Computed values

HISS+SOC gives hexagonal NbGe (P63/mmc) (lattice parameters set to HfGe values) a calculated band gap of 0.00 eV.
PET-OMAD-S (machine-learned potential) gives monoclinic Mo2SrBaO8 (Pm) ((100) biaxial strain, ε = +1.6%) an average volume per atom of 16.4 A^3/atom.
DFT (PBEsol) gives tetragonal ordered BeS0.5Te0.5 (I-42d) a directionally averaged hole effective mass (harmonic mean) of 0.527 m0, a shear modulus (VRH average) of 51.84 GPa, a VRH Young's modulus of 126.6 GPa, an elastic tensor component C11 of 125.4 GPa and an elastic tensor component C12 of 49.50 GPa.
hybrid DFT (HSE06) predicts that Cs2AuBr (P4/mmm) (on the lattice of Cs2AuCl) has a lowest q = 0 optical phonon frequency ν_opt (minus sign if imaginary) of 42.04 cm^-1.
hybrid DFT (HSE06) predicts that ZrPtCoAl (F-43m) (remark: not the ground state; without LO-TO splitting) has an ω_max(Γ) of 265 cm^-1.
PET-OMAD-S (machine-learned potential) predicts that hexagonal Al3Au2Y (P6/mmm) has a shear modulus (VRH average) of 54.02 GPa, a VRH Young's modulus of 138.7 GPa, an elastic tensor component C11 of 164.2 GPa, an elastic tensor component C12 of 62.46 GPa, an elastic tensor component C13 of 75.26 GPa and an elastic tensor component C33 of 220.1 GPa.
DFT (PBEsol) gives orthorhombic Ru (Fmm2) (remark: without LO-TO splitting) an ω_max(Γ) of 272 cm^-1.
DFT (r2SCAN) gives GaAl2PAs2 (I-4m2) (+2% uniaxial strain along [001]) (remark: without LO-TO splitting) an ω_max(Γ) of 422 cm^-1.